Simulation summary

Crystal  Symmetry  Functional  Remark  Enthalpy of formation [eV per atom]
SbAsTe3  C2/m  LDA  doubtful: it includes the strain energy of another functional's geometry  -0.03